Computed values

At the r2SCAN on r2SCAN+rVV10 geometries level, an N atom (in a molecule with no bond to the surface; bonded to H, N and C; donating an H bond to N) of intact adsorbed benzotriazole on (0001) surface of β-Si3N4 with NH2 and NH coverages of 6.0 and 6.0 nm⁻² (surface coverage 0.67 nm⁻²) shows a ground-state q_Bader(N) of -0.92 e, a Bader charge on core-ionised N, counting the hole's positive charge of -0.95 e and a Bader electrons gained by the adsorbate upon core-hole creation (overestimates the charge transfer) of 0.12.